We ran r²SCAN on the Ba-Mg-Ag-Al compound Ba₂MgAg₄Al₃ in No. 115 and found that its D(EF) is 0.73 per eV per atom.